Calculated properties

DFT-r2SCAN run on Bi2CdO6 in P-31m finished: net spin moment = 0.00 μB per atom
VASP (PBE) run on Au deposited at 330 K and 0.3 ML/s on Pd(100) under −2% strain finished: intralayer diffusion barrier = 0.552 eV, activation energy for step descent = 0.488 eV, log₁₀ of the surface density of islands in 1/cm² = 12.67, bare seed fraction at 1 ML = 5.52 %, fraction of atoms exchanged into the seed layer = 0.0 %
HSE06+D3 run on AlOCl in Pmmn finished: calculated smallest direct gap = 7.75 eV, density ρ = 3.00 g/cc, formation energy ΔE_cp relative to the most competing phases = 14 meV/atom; vs experiment: density = 2.6 g/cm³ (powder, X-ray density, X-ray diffraction)
DFT-r2SCAN run on K6Gd4O9 in P2/m, O self-interstitial finished: E_b of one added O atom = 1.10 eV, relaxation volume of one O interstitial = 5.5 Å^3, change in total magnetic moment of the cell on adding one O atom = 0.00 μ_B
DFT-r2SCAN run on half-Heusler LaAuPb finished: cell volume per atom = 29.2 Å3/atom
DFT-r2SCAN run on KLuO2 in R-3m finished: calculated bandgap = 4.24 eV
r2SCAN+rVV10 run on Hg2BeF6 in C2/c finished: enthalpy of formation = -2.28 eV/atom
DFT-HSE06 run on KHgSnF7 in P-31c finished: calculated smallest direct gap = 3.94 eV
HSE06, with the vacuum from r2SCAN+rVV10 run on Tl3SbTeS2 (1 0 0) in P212121 finished: E_vac − E_VBM (HSE06) = 4.65 eV, EA (HSE06, most stable surface) = 3.27 eV
Our DFT code (LDA, charged gate) run on H|Si1Ge2Si1|NC at +3% strain with 10.5×10¹² electrons per cm² finished: Stark-induced change in the band gap = -31 meV
r2SCAN+rVV10 run on CsCo2Sb2 in I4/mmm, no spin finished: enthalpy of formation = -0.09 eV/atom
VASP (PBEsol with hybrid band edges) run on cubic BN, doped with 10^18 cm⁻³ Be, grown at 900 °C with anion share 0 (remark: an upper limit) finished: log₁₀ of the free-hole density n_h in cm⁻³ = 0.0000
DFT-PBE run on Ni2Be in I4/mmm finished: cell volume per atom = 9.5 Å3/atom
Our DFT code (r2SCAN, Freysoldt) run on fourfold-coordinated vacancy in ZrO2 at Δμ(O) = −1.7 eV finished: ionic relaxation energy for the first excess electron = 1.15 eV, optical detrapping energy of the first captured electron = 2.77 eV, effective correlation energy U = 0.372 eV, E_B = 0.000 eV
DFT-r2SCAN run on SrCu in P63/mmc finished: cell volume per atom = 31.2 Å3/atom
DFT-r2SCAN run on CeNiC2 in Amm2 finished: cell volume per atom = 13.2 Å3/atom